NaTlIn2Cl4 in P2/m, #10 was studied in vdW-DF2, where its electron effective mass equals 0.57 m₀.